Computed values

DFT-PBEsol predicts that C atoms dispersed at random in the lattice interstices of orthorhombic NiSi (#62) (12.0 per 100 lattice sites, begun on the site that a DFT search chose) (remark: the interstitials may not be on their most stable site; a cell changed shape, which a film might not allow; not fully relaxed) has an energy shift per interstitial if initialised instead on the learned-potential site of 0.04 eV.

DFT-PBEsol gives C atoms dispersed at random in the lattice interstices of cubic NiAl (#221) (2.8 per 100 lattice sites, begun on the site that a learned potential chose) (remark: the interstitials may not be on their most stable site; many interstitials left their starting site) an energy change per interstitial when started instead from the DFT-search site of 0.00 eV.